| Compound | Space group | Theory | Remark | Formation energy from the elements [eV atom⁻¹] |
|---|---|---|---|---|
| Ag1 Na1 Te1 | P63/mmc, No. 194 | LAK | - | -0.6 |
| Al1 Ga1 Ge1 O4 | Cc, No. 9 | WC | doubtful: it includes the strain energy of another functional's geometry | -2.0 |
| Al3 Rh1 Sn2 Zr3 | P-62m, No. 189 | DFT-HSE06 | doubtful: it includes the strain energy of another functional's geometry | -0.7 |
| Ir1 Rh2 | Immm, No. 71 | MACE-MPA-0 (machine-learned potential) | - | 0.0 |
| CaAgPtGe2 | I-4m2 | PET-OMAD-S (machine-learned potential) | - | -0.5 |
| In5 N6 Sc1 | P31m, No. 157 | PET-OMat-S (machine-learned potential) | - | -0.3 |
| Co1 Si1 Ti1 | P4/nmm, No. 129 | DFT (LDA) | - | -0.9 |
| Ge2 Mg1 Pd1 Y1 | I-4m2, No. 119 | BEEF-vdW | - | -0.7 |
| Nb3 S3 Se1 Te2 | Cm, No. 8 | DFT-PBEsol | doubtful: it includes the strain energy of another functional's geometry | -0.9 |
| Co1 Cs2 Rh1 S4 | Imm2, No. 44 | DFT-PBEsol | - | -0.7 |
| Cd1 Mg1 Te4 Zn2 | Amm2, No. 38 | DFT-r2SCAN | - | -0.6 |
| Al1 Hf1 Nb2 | P4/mmm, No. 123 | WC | - | -0.1 |
| Ag2 Mg3 Zn1 | Cmmm, No. 65 | AM05 | doubtful: it includes the strain energy of another functional's geometry | -0.2 |
| Sr2Mg3CdIn2Sn2 | C2 | DFT-PBEsol | - | -0.4 |
| Bi1 I2 Lu1 O2 | P4mm, No. 99 | HSE06+D3(BJ) | - | -2.1 |
| Hf1 Se2 Te2 Zr1 | C2/m, No. 12 | rev-vdW-DF2 | doubtful: it includes the strain energy of another functional's geometry | -1.1 |